Crystal & System & Functional & Remark & Excess energy normalised to surface area, averaged over both sides, taking the crystal and free NH3 and H2O at 0 K as zero [J m⁻²] & E_rel w.r.t. bulk monoclinic P21/c, NH3(g) and H2O(g) at 0 K [meV per cation] \\
\hline
unsupported 8-cation-layer (011) slab cleaved from ferroelectric o-HfO2 (Pca21) & P ∥ c, 3 × (O → NH) per face, 37 Å² cell & LDA on r²SCAN+rVV10 geometries & not checked against measurements; includes the effect of the field from its faces' net charge & 3.145 & 959.7 \\